First-principles data

| compound | system | theory | remark | molecular deformation energy on adsorption [eV] | interaction term of the adsorption energy, with adsorbate and surface in their deformed geometries [eV] |
|---|---|---|---|---|---|
| Pt(MeCp)Me3 adsorbed on bare Si0.5Ge0.5(100), with buckled dimers (p(2×2)) | coverage 0.82 per nm², intact | r²SCAN+rVV10 | partly dissociated, with a bond stretched by over 18%; one random arrangement of the alloy; at best metastable, as a reacted form is lower in r2SCAN+rVV10 | 2.48 | -5.06 |